crystal, symmetry, system, experimental value, functional, remark, result
MoSn3S4Te4, Cm, "neutral Mo interstitial, 24-atom cell, from the pure elements", -, r²SCAN, -, formation energy -0.33 eV
ordered Hf₀.₅Zr₀.₅TiAs, I4mm, "(100) face, 3.7 Å thick", -, r2SCAN+SOC, doubtful: it includes the strain energy of another functional's geometry, surface energy 2.00 J/m²
NiSbAs, Pmn2₁, -, -, LDA, -, density of states within about 0.2 eV of the Fermi level 0.405 states/eV per atom; shear modulus (Hill average) 54.14 GPa; Young's modulus (Hill average) 141.5 GPa; Poisson's ratio (Hill average) 0.307; longitudinal speed of sound in a polycrystal 4.952 km/s; transverse speed of sound in a polycrystal 2.613 km/s
Bi₂Al₄O₉, Pbam, -, -, MS0, doubtful: it includes the strain energy of another functional's geometry, formation energy -2.61 eV per atom
ScRh₄In₃, C2/m, -, -, HSE, -, volume 16.3 Å³ per atom
Ba2SbSnP, P21/m, "(100) surface, 7.4 Å film", -, GW (G₀W₀@r2SCAN), -, calculated band gap 1.46 eV
CdSe, Pmmn, "(100) face, 10.8 Å thick", CdSe (P63mc): electron affinity = 4.95 eV (approximate value), HISS, -, electron affinity 4.13 eV
CoNi₂Zn, R-3m, "(11-20) face, 5.0 Å thick", -, HSE, doubtful: it includes the strain energy of another functional's geometry, surface energy 1.31 J/m²